(010)-oriented monoclinic HfO₂ between two (001)-oriented TiN electrodes with O added at an areal density of 3.7 nm⁻², Hf atom (bonded to 6 O at 1.98 to 2.40 Å; 3.4 Å into the monoclinic HfO2(010) from the electrode's outer plane) in a stack
functional: LAK ΔSCF on r²SCAN geometries
remark: atoms' shifts narrowly missed their lab check; one small model of the interface; the shift's zero is unsure by a few tenths of an eV; the frozen core made Hf's shifts 21% too large in test molecules
Hf 4f CLS vs. mean BE in m-HfO₂(010) at 3–5.5 Å from the metal: -0.35 eV

the reaction MoH2Cp2* → MoH2(cyclo[CCHCHCHCH])(Cp)* + H* on Si-terminated Mo3Si(110)
functional: harmonic transition-state theory on optB88-vdW//rev-vdW-DF2
remark: the same calculation in rev-vdW-DF2 missed its lab check on barriers
decadic logarithm of the forward rate coefficient in s⁻¹ at 200 °C: 11.1
decadic logarithm of the forward rate coefficient in s⁻¹ at 300 °C: 11.5
decadic logarithm of the forward rate coefficient in s⁻¹ at 400 °C: 11.7
log₁₀(k_−1/s⁻¹), reverse step, per site with θ = 1 for each reacting adsorbate, T = 300 °C: 1.7
base-10 logarithm of the reactive sticking coefficient at 300 °C: 0.0

hydroxylated m-ZrO₂(1̄11) slab carrying 4.5 bridging OH per nm², reaction O-H* + Ru(tmm)(CO)3 → O-Ru(CO)3(tmm·H)* (Ru(tmm)(CO)3 = tricarbonyl(trimethylenemethane)ruthenium) at a full inhibitor layer of butanethiol (bound by BuSH + OH* → C4H9S* + H2O; 3.0 per nm²), less one molecule per cell,, 1.33 nm² surface unit cell
functional: ωB97M-V//r²SCAN+rVV10
remark: not checked against measurements; other bonds change too
reaction energy to the adsorbed products, relative to the separated reactants: -0.32 eV

pristine TiN(100), C atom (in C4H12NSi; bonded to 3 H and Si; one of 2 alike) of the adsorbed product of the step SiMe2(NMe2)2 → SiMe2(NMe2)* + NMe2*, coverage 0.86 × 10¹⁴ cm⁻²
functional: RPBE ΔSCF on r²SCAN+rVV10 geometries
remark: its lab check passed, but had no case like this; the product may have lower forms; the hole is probably overscreened in this small cell
C 1s BE (vs. E_F, one-point calibration to experiment): 284.72 eV

Si, Zn–O complex (Zn(Si)–Oᵢ), charge -1, spin 1/2, about Cs symmetry, nucleus: O with 2 Si at 1.63 Å, part of the defect, 1.63 Å from the atom with the most spin
functional: r²SCAN on HSE06 geometries
remark: in a test radical the isotropic part was over 25% off the all-electron value
¹⁷O A_iso: -38.1 MHz
electron–nuclear dipolar coupling constant T for ¹⁷O (A∥ = A_iso + 2T): -5.55 MHz

m-HfO₂, Ta interstitial defect (Taᵢ), spin state with total moment 0 μB for defect charge +3 and 1 μB for defect charge +2
functional: HSE
remark: the spin is unsure; a lower electronic state was found; such values missed their lab check
full width at half maximum of the emission band at 0 K for electron capture at charge +3: 0.48 eV

hydrogen at a Σ13 (431)[1̄11] symmetrical tilt grain boundary in body-centered cubic molybdenum, interstitial site, solute coverage 3.95 atoms/nm²
functional: PBEsol + Landauer transport
remark: the same calculation in r2SCAN missed its lab check on pure metals' clean boundaries; may not be converged
additional specific resistance due to the solute: -0.028 fΩ m²
specific resistance: 0.743 fΩ m²
average reflection probability R: 47.6 %
G/A (Landauer): 0.6411 ×10¹⁵ S/m²

gas-phase dissociative electron attachment e⁻ + GeCl2(OMe) → GeCl(OMe)⁻ + Cl
functional: ωB97M-V//ωB97X-D3(BJ)
remark: not checked against measurements
thermodynamic energy threshold E_thr at 0 K: 1.02 eV

cyclo[CCHCHCH(O)CHCH]* → cyclo[CCCHCH(O)CHCH]* + H* on Ru(101̄5)
functional: optB88-vdW//rev-vdW-DF2
remark: the same calculation in rev-vdW-DF2 missed its lab check
activation energy (E_a) relative to the adsorbed reactant state: 0.84 eV

C on Si's site near the interface of SiO2 on the polar faces of 4H-SiC, 1.4 Å into the 4H-SiC from interface 2, the C face, (000-1), of 4H-SiC against SiO2, at a site bonded to 4 C
functional: HSE
remark: one site in one model; a metastable level; includes a wider rearrangement of the stack; this method missed its lab check
(+2/+1) charge transition level above the VBM of 4H-SiC: 1.13 eV
+2/+1 transition level below the CBM of 4H-SiC: 2.00 eV
ε(+2/+1) − E_VBM, a-SiO₂: 3.50 eV
E_C − E_t (+2/+1, a-SiO₂): 3.98 eV

Ir (Fm3̄m, #225), substitutional Y (YIr)
functional: r²SCAN
Ω_rel (supercell size: 216 sites): 8.5 Å3
separation between the defect atom and its nearest Ir neighbour: 2.78 Å
net atomic charge of the Y defect atom from Bader analysis: 1.62 e

the gas-phase reaction Ni(CO)3(PF3) → Ni(CO)3 + PF3
functional: r²SCAN-D4//PBE0-D3(BJ)
remark: this method missed its lab check
bond strength as the dissociation enthalpy at T = 298 K: 129.1 kJ/mol

the reaction CH3NHC* → CH3NC* + H* on Ni(111)
functional: harmonic transition-state theory on RPBE//rev-vdW-DF2
decadic logarithm of the forward rate coefficient in s⁻¹ at 200 °C: -1.2
decadic logarithm of the forward rate coefficient in s⁻¹ at 300 °C: 1.2
decadic logarithm of the forward rate coefficient in s⁻¹ at 400 °C: 2.9
log₁₀(k_−1/s⁻¹), reverse step, per site with θ = 1 for each reacting adsorbate, T = 300 °C: -0.1

the gas-phase protolysis WCl5 + (CH3)2NNH2 → W(CH3N(CH3)NH)Cl4 + HCl
functional: ωB97M-V//ωB97X-D3(BJ)
remark: this method missed its lab check on transition metals' reaction enthalpies; strong spin-orbit coupling is left out
ΔH of reaction at 298 K: -67.1 kJ/mol
Gibbs free energy of reaction at 100 °C and 1 bar: -56.4 kJ/mol
Gibbs free energy of reaction at 200 °C and 1 bar: -53.7 kJ/mol
Gibbs free energy of reaction at 300 °C and 1 bar: -51.1 kJ/mol
Gibbs free energy of reaction at 400 °C and 1 bar: -48.8 kJ/mol

SnF₄ (001), ligand transfer F* + Al(CH3)3 → CH3* + AlF(CH3)2, which hands CH3 to a top Sn atom (originally bonded to 6 F), surface unit cell of 1.65 nm²
functional: RPBE//r²SCAN+rVV10
remark: r2SCAN+rVV10 missed its lab check on barriers; a higher saddle may lie on the way; a lower path may exist
transition-state energy vs. reactants at infinite separation: 0.83 eV
activation energy of the reverse reaction, measured from the adsorbed products: 2.84 eV
effective activation energy E_a,eff (largest uphill climb from any state to a later one, desorption included): 0.83 eV

aqueous half-reaction [CrO3Cl2]²⁻ + H2O + 3 H⁺ + 3 e⁻ ⇌ [CrCl2(OH)3(H2O)]²⁻
functional: PBE0-D3(BJ)/SMD//B3LYP-D4 with no outer waters
remark: the same calculation in ωB97M-V/SMD missed its lab check; the method's mean absolute error on like measurements is 0.38 V
E⁰ vs. standard hydrogen electrode: 1.23 V